DFT results

rhombohedral AuGa₂Sc₄Zn (space group R3̄m) was studied in DFT (r2SCAN), where its mean density of states in a window of roughly ±0.4 eV centred on EF equals 0.618 states/eV per atom.
Within hybrid DFT (HSE06), neutral antisite Zr on the Zn sublattice (Zr_{Zn}) in rhombohedral RuZn₃Zr₂ (space group R3̄m) (24-atom supercell) is found to have a mean density of states in a window of roughly ±0.4 eV centred on EF of 0.634 states/eV per atom.
Within r2SCAN+SOC, S substituting for N in Hf3GaN2 (space group P63/mmc) (1 in 16) is found to have a mean density of states in a window of roughly ±0.4 eV centred on EF of 0.313 states/eV per atom.
The neutral Hf vacancy (V_{Hf}) in hexagonal Ge₂HfNi₃ (space group P6₃/mmc) (36-atom supercell) was studied in hybrid DFT (HSE06), where its mean density of states in a window of roughly ±0.4 eV centred on EF equals 0.434 states/eV per atom.